DFT results

| crystal | space group | functional | remark | maximum zone-center phonon frequency (no LO-TO splitting) [cm^-1] |
|---|---|---|---|---|
| TlLuF6 | R-3, rhombohedral | r²SCAN | without LO-TO splitting | 568 |
| B2O3 | R3, rhombohedral | r²SCAN | without LO-TO splitting | 1518 |
| SrHg(SCN)4 | I222, orthorhombic | r²SCAN | without LO-TO splitting | 2157 |
| Ra2MgF6 | I4/mmm, tetragonal | r²SCAN | without LO-TO splitting | 554 |
| LiCdInO3 | C2/m | r²SCAN | without LO-TO splitting | 524 |
| NaPbSCl | P4/mmm, tetragonal | r²SCAN | without LO-TO splitting | 144 |
| CsAlMo2O8 | P-3m1, trigonal | r²SCAN | without LO-TO splitting | 1015 |
| NaAsF6 | Pn-3, cubic | r²SCAN+rVV10 | without LO-TO splitting | 716 |
| YBi2O4I | P4/mmm, tetragonal | r²SCAN+rVV10 | without LO-TO splitting | 538 |
| SrGe2Se3 | P-3m1, trigonal | r²SCAN+rVV10 | without LO-TO splitting | 194 |
| KMgAlF6 | Imma, orthorhombic | r²SCAN | without LO-TO splitting | 652 |
| ErSc3O6 | Ibca, orthorhombic | GGA-PBEsol | without LO-TO splitting | 648 |
| Pr2ScRhO6 | P21/c | r²SCAN | without LO-TO splitting | 682 |
| Li4CuSbO5 | C2/m, monoclinic | r²SCAN | without LO-TO splitting | 701 |
| NaBaBO3 | C2/m | r²SCAN+rVV10 | without LO-TO splitting | 1233 |
| CaZn2As2 | P-3m1, trigonal | HSE | without LO-TO splitting | 217 |